[r2SCAN meta-GGA] monoclinic K2AcNpO6 in P21/c: energy above hull (E_hull) = 27 meV atom⁻¹, cohesive energy = 5.47 eV atom⁻¹, ρ = 6.13 g/cc, spin-orbit-corrected formation energy per atom = -2.845 eV atom⁻¹
[r2SCAN meta-GGA] Hf2Zr3TiN6 in C2/m: rigidity modulus = 162 GPa, Young's modulus E = 404 GPa, Poisson ratio (ν) = 0.25, ρ = 9.16 g/cc, inverse volume compressibility = 268 GPa, universal anisotropy index (5G_V/G_R + K_V/K_R − 6) = 0.33